DFT results

r²SCAN+rVV10 predicts that single-layer In₂Se₃ (α-In₂Se₃ prototype) (at -1% biaxial strain, uniform polarization reversal at fixed lattice, starting with the fourfold metal below and sixfold above, s is the path length over all atoms) (remark: not checked against measurements) has an electric potential of the vacuum above relative to the vacuum below at s = 0.27 Å of -1.37 V, an electric potential of the vacuum above relative to the vacuum below at s = 0.55 Å of -1.33 V, an electric potential of the vacuum above relative to the vacuum below at s = 0.76 Å of -1.28 V, an electric potential of the vacuum above relative to the vacuum below at s = 1.01 Å of -1.18 V, an electric potential of the vacuum above relative to the vacuum below at s = 1.25 Å of -1.07 V and an electric potential of the vacuum above relative to the vacuum below at s = 1.58 Å of -0.85 V.